According to DD-PBE0 on HSE06 geometries, Pd on a lattice site complexed with H at an interstitial site (Pd_Si–H_i) in diamond cubic Si (charge 0, spin 1/2, about C1 symmetry, nucleus: Pd with 1 H at 1.66 Å and 4 Si at 2.33 to 2.44 Å, part of the defect, 2.41 Å from the atom with the most spin) (remark: transition-metal guests' couplings missed their lab check; the orbital term is left out, and may be large) has an isotropic ¹⁰⁵Pd hyperfine coupling a of 1.57 MHz and a Pd-105 anisotropic hf coupling b (A_parallel = a_iso + 2b) of -20.7 MHz.